First-principles data

crystal & symmetry & functional & result \\
\hline
Rb2Bi(ClO4)5 & P-1 & r2SCAN & principal EFG component V$_{zz}$ at the Bi site -22.1 ×10²¹ V/m²; asymmetry parameter η of the Bi EFG tensor 0.86; Bi quadrupolar coupling magnitude 225 MHz; highest-frequency Bi NQR line 35.2 MHz \\
CaMg$_{2}$(SO$_{4}$)$_{3}$ & P6$_{3}$/m & r2SCAN & principal EFG component V$_{zz}$ at the Ca site -5.33 ×10²¹ V/m²; asymmetry parameter η of the Ca EFG tensor 0.00; Ca quadrupolar coupling magnitude 5.26 MHz; highest-frequency Ca NQR line 1.13 MHz; principal EFG component V$_{zz}$ at the Mg site 0.038 ×10²¹ V/m²; asymmetry parameter η of the Mg EFG tensor 0.00 \\
Ca$_{3}$Ag$_{2}$In & P4/mmm & r2SCAN & principal EFG component V$_{zz}$ at the In site -11.5 ×10²¹ V/m²; asymmetry parameter η of the In EFG tensor 0.00; In quadrupolar coupling magnitude 214 MHz; highest-frequency In NQR line 35.6 MHz \\
Sc2Au2Sn & P4/mbm & r2SCAN & principal EFG component V$_{zz}$ at the Sc site 3.21 ×10²¹ V/m²; asymmetry parameter η of the Sc EFG tensor 0.93; Sc quadrupolar coupling magnitude 17.1 MHz; highest-frequency Sc NQR line 3.32 MHz; principal EFG component V$_{zz}$ at the Sn site 4.30 ×10²¹ V/m²; asymmetry parameter η of the Sn EFG tensor 0.00 \\
Cs$_{3}$Pu$_{3}$SbSe$_{8}$ & R$\bar{3}$m & r2SCAN+rVV10 & principal EFG component V$_{zz}$ at the Cs site -12.3 ×10²¹ V/m²; asymmetry parameter η of the Cs EFG tensor 0.47; Cs quadrupolar coupling magnitude 1.02 MHz; highest-frequency Cs NQR line 0.213 MHz; principal EFG component V$_{zz}$ at the Sb site -3.88 ×10²¹ V/m²; asymmetry parameter η of the Sb EFG tensor 0.00 \\
SrRhPtGa2 & P4/nmm & r2SCAN & principal EFG component V$_{zz}$ at the Sr site 0.17 ×10²¹ V/m²; asymmetry parameter η of the Sr EFG tensor 0.00; Sr quadrupolar coupling magnitude 1.27 MHz; highest-frequency Sr NQR line 0.212 MHz; principal EFG component V$_{zz}$ at the Rh site 8.23 ×10²¹ V/m²; asymmetry parameter η of the Rh EFG tensor 0.00 \\
LaMgAl & P$\bar{6}$2m & r2SCAN & principal EFG component V$_{zz}$ at the La site 10.0 ×10²¹ V/m²; asymmetry parameter η of the La EFG tensor 0.69; La quadrupolar coupling magnitude 49.8 MHz; highest-frequency La NQR line 10.1 MHz; principal EFG component V$_{zz}$ at the Mg site -0.33 ×10²¹ V/m²; asymmetry parameter η of the Mg EFG tensor 0.40 \\
BaGa$_{2}$SiS$_{6}$ & P1 & r2SCAN & principal EFG component V$_{zz}$ at the Ba site 1.66 ×10²¹ V/m²; asymmetry parameter η of the Ba EFG tensor 0.96; Ba quadrupolar coupling magnitude 9.46 MHz; highest-frequency Ba NQR line 5.40 MHz; principal EFG component V$_{zz}$ at the Si site 0.61 ×10²¹ V/m²; asymmetry parameter η of the Si EFG tensor 0.26 \\
ZrPdCu2 & Cmcm & r2SCAN & principal EFG component V$_{zz}$ at the Zr site 3.08 ×10²¹ V/m²; asymmetry parameter η of the Zr EFG tensor 0.15; Zr quadrupolar coupling magnitude 13.1 MHz; highest-frequency Zr NQR line 3.92 MHz; principal EFG component V$_{zz}$ at the Pd site 20.7 ×10²¹ V/m²; asymmetry parameter η of the Pd EFG tensor 0.06 \\
LaCeO2Br2 & P4mm & r2SCAN+rVV10 & principal EFG component V$_{zz}$ at the La site 9.10 ×10²¹ V/m²; asymmetry parameter η of the La EFG tensor 0.01; La quadrupolar coupling magnitude 45.3 MHz; highest-frequency La NQR line 9.71 MHz; principal EFG component V$_{zz}$ at the O site -0.40 ×10²¹ V/m²; asymmetry parameter η of the O EFG tensor 0.60 \\
PdSnSe & Pca2$_{1}$ & r2SCAN & principal EFG component V$_{zz}$ at the Sn site 13.2 ×10²¹ V/m²; asymmetry parameter η of the Sn EFG tensor 0.27; principal EFG component V$_{zz}$ at the Se site -1.00 ×10²¹ V/m²; asymmetry parameter η of the Se EFG tensor 0.89 \\
RbBeP & Pnma & r2SCAN+rVV10 & principal EFG component V$_{zz}$ at the Rb site 3.07 ×10²¹ V/m²; asymmetry parameter η of the Rb EFG tensor 0.45; Rb quadrupolar coupling magnitude 9.90 MHz; highest-frequency Rb NQR line 5.12 MHz; principal EFG component V$_{zz}$ at the Be site 0.90 ×10²¹ V/m²; asymmetry parameter η of the Be EFG tensor 0.22 \\
Ra$_{2}$ScPuO$_{6}$ & Fm$\bar{3}$m & r2SCAN+U & principal EFG component V$_{zz}$ at the Ra site 0.007 ×10²¹ V/m²; asymmetry parameter η of the Ra EFG tensor 0.00; principal EFG component V$_{zz}$ at the Sc site 0.00 ×10²¹ V/m²; principal EFG component V$_{zz}$ at the O site 2.35 ×10²¹ V/m²; asymmetry parameter η of the O EFG tensor 0.00; O quadrupolar coupling magnitude 1.45 MHz \\
FePdAu$_{2}$ & P4/mmm & r2SCAN & principal EFG component V$_{zz}$ at the Fe site 7.35 ×10²¹ V/m²; asymmetry parameter η of the Fe EFG tensor 0.00; principal EFG component V$_{zz}$ at the Pd site 1.02 ×10²¹ V/m²; asymmetry parameter η of the Pd EFG tensor 0.00; Pd quadrupolar coupling magnitude 16.3 MHz; highest-frequency Pd NQR line 4.88 MHz \\
LaAl$_{2}$C$_{2}$ & P$\bar{3}$m1 & r2SCAN & principal EFG component V$_{zz}$ at the La site -20.0 ×10²¹ V/m²; asymmetry parameter η of the La EFG tensor 0.00; La quadrupolar coupling magnitude 99.6 MHz; highest-frequency La NQR line 21.3 MHz; principal EFG component V$_{zz}$ at the Al site 0.72 ×10²¹ V/m²; asymmetry parameter η of the Al EFG tensor 0.00 \\
CuNbS$_{3}$ & Cmcm & r2SCAN & principal EFG component V$_{zz}$ at the Cu site -5.58 ×10²¹ V/m²; asymmetry parameter η of the Cu EFG tensor 0.43; Cu quadrupolar coupling magnitude 29.7 MHz; highest-frequency Cu NQR line 15.3 MHz; principal EFG component V$_{zz}$ at the Nb site 2.71 ×10²¹ V/m²; asymmetry parameter η of the Nb EFG tensor 0.66 \\
GdRu$_{2}$Si$_{2}$ & I4/mmm & r2SCAN & principal EFG component V$_{zz}$ at the Gd site -19.3 ×10²¹ V/m²; asymmetry parameter η of the Gd EFG tensor 0.00; Gd quadrupolar coupling magnitude 594 MHz; highest-frequency Gd NQR line 297 MHz; principal EFG component V$_{zz}$ at the Ru site 6.22 ×10²¹ V/m²; asymmetry parameter η of the Ru EFG tensor 0.00 \\
BaAl2Ge2O8 & C2/c & r2SCAN & principal EFG component V$_{zz}$ at the Ba site -7.30 ×10²¹ V/m²; asymmetry parameter η of the Ba EFG tensor 0.68; Ba quadrupolar coupling magnitude 41.7 MHz; highest-frequency Ba NQR line 22.4 MHz \\
Zr$_{3}$Ir$_{4}$Ge$_{2}$Si$_{2}$ & Immm & r2SCAN & principal EFG component V$_{zz}$ at the Ge site 8.75 ×10²¹ V/m²; asymmetry parameter η of the Ge EFG tensor 0.71; Ge quadrupolar coupling magnitude 41.5 MHz; highest-frequency Ge NQR line 6.62 MHz; principal EFG component V$_{zz}$ at the Si site -1.47 ×10²¹ V/m²; asymmetry parameter η of the Si EFG tensor 0.88 \\
NaNiF3 & Pnma & r2SCAN+U & principal EFG component V$_{zz}$ at the Na site -0.63 ×10²¹ V/m²; asymmetry parameter η of the Na EFG tensor 0.47; Na quadrupolar coupling magnitude 1.59 MHz; highest-frequency Na NQR line 0.826 MHz; principal EFG component V$_{zz}$ at the Ni site -0.097 ×10²¹ V/m²; asymmetry parameter η of the Ni EFG tensor 0.73 \\
CrRhP & Pnma & r2SCAN & principal EFG component V$_{zz}$ at the Cr site -1.37 ×10²¹ V/m²; asymmetry parameter η of the Cr EFG tensor 0.89; Cr quadrupolar coupling magnitude 4.98 MHz; highest-frequency Cr NQR line 2.80 MHz; principal EFG component V$_{zz}$ at the Rh site 3.61 ×10²¹ V/m²; asymmetry parameter η of the Rh EFG tensor 0.66 \\
Mg$_{2}$CuZn & Cmcm & r2SCAN & principal EFG component V$_{zz}$ at the Mg site -0.88 ×10²¹ V/m²; asymmetry parameter η of the Mg EFG tensor 0.73; Mg quadrupolar coupling magnitude 4.25 MHz; highest-frequency Mg NQR line 1.18 MHz; principal EFG component V$_{zz}$ at the Cu site -1.09 ×10²¹ V/m²; asymmetry parameter η of the Cu EFG tensor 0.23 \\
RaAlSi$_{4}$O$_{3}$N$_{5}$ & Cmc2$_{1}$ & r2SCAN & principal EFG component V$_{zz}$ at the Ra site 45.1 ×10²¹ V/m²; asymmetry parameter η of the Ra EFG tensor 0.04; principal EFG component V$_{zz}$ at the Al site -3.17 ×10²¹ V/m²; asymmetry parameter η of the Al EFG tensor 0.66; Al quadrupolar coupling magnitude 11.2 MHz; highest-frequency Al NQR line 3.15 MHz \\
CaPd2Al4 & P42/mnm & r2SCAN & principal EFG component V$_{zz}$ at the Ca site 0.66 ×10²¹ V/m²; asymmetry parameter η of the Ca EFG tensor 0.49; Ca quadrupolar coupling magnitude 0.651 MHz; highest-frequency Ca NQR line 0.136 MHz; principal EFG component V$_{zz}$ at the Pd site 4.10 ×10²¹ V/m²; asymmetry parameter η of the Pd EFG tensor 0.98 \\
Cs$_{2}$KHgBr$_{5}$ & Cmc2$_{1}$ & r2SCAN+rVV10 & principal EFG component V$_{zz}$ at the K site 1.45 ×10²¹ V/m²; asymmetry parameter η of the K EFG tensor 0.52; K quadrupolar coupling magnitude 2.12 MHz; highest-frequency K NQR line 1.11 MHz \\
Rb2BaP2O7 & R32 & r2SCAN & principal EFG component V$_{zz}$ at the Rb site 0.87 ×10²¹ V/m²; asymmetry parameter η of the Rb EFG tensor 0.00; Rb quadrupolar coupling magnitude 2.80 MHz; highest-frequency Rb NQR line 1.40 MHz; principal EFG component V$_{zz}$ at the Ba site -12.0 ×10²¹ V/m²; asymmetry parameter η of the Ba EFG tensor 0.00 \\
LaSc(BO$_{3}$)$_{2}$ & R$\bar{3}$ & r2SCAN & principal EFG component V$_{zz}$ at the La site -7.00 ×10²¹ V/m²; asymmetry parameter η of the La EFG tensor 0.00; La quadrupolar coupling magnitude 34.9 MHz; highest-frequency La NQR line 7.47 MHz; principal EFG component V$_{zz}$ at the Sc site -1.41 ×10²¹ V/m²; asymmetry parameter η of the Sc EFG tensor 0.00 \\
AgI$_{2}$Br & P2$_{1}$/c & r2SCAN+rVV10 & principal EFG component V$_{zz}$ at the Ag site -4.18 ×10²¹ V/m²; asymmetry parameter η of the Ag EFG tensor 0.53; principal EFG component V$_{zz}$ at the Br site 27.9 ×10²¹ V/m²; asymmetry parameter η of the Br EFG tensor 0.15; Br quadrupolar coupling magnitude 208 MHz; highest-frequency Br NQR line 105 MHz \\
CsTlHg$_{2}$Cl$_{6}$ & C2/c & r2SCAN+rVV10 & principal EFG component V$_{zz}$ at the Cs site -4.37 ×10²¹ V/m²; asymmetry parameter η of the Cs EFG tensor 0.07; Cs quadrupolar coupling magnitude 0.362 MHz; highest-frequency Cs NQR line 0.078 MHz; principal EFG component V$_{zz}$ at the Tl site -9.80 ×10²¹ V/m²; asymmetry parameter η of the Tl EFG tensor 0.25 \\
Sr2PdAuN & P4/mmm & r2SCAN & principal EFG component V$_{zz}$ at the Sr site -13.4 ×10²¹ V/m²; asymmetry parameter η of the Sr EFG tensor 0.12; Sr quadrupolar coupling magnitude 99.1 MHz; highest-frequency Sr NQR line 16.5 MHz; principal EFG component V$_{zz}$ at the N site 1.70 ×10²¹ V/m²; asymmetry parameter η of the N EFG tensor 0.00 \\
La$_{3}$Pd$_{3}$Ag & C2/m & r2SCAN & principal EFG component V$_{zz}$ at the Ag site 1.28 ×10²¹ V/m²; asymmetry parameter η of the Ag EFG tensor 0.43 \\
LaAs3O9 & Cmcm & r2SCAN & principal EFG component V$_{zz}$ at the La site -36.5 ×10²¹ V/m²; asymmetry parameter η of the La EFG tensor 0.82; La quadrupolar coupling magnitude 182 MHz; highest-frequency La NQR line 36.2 MHz \\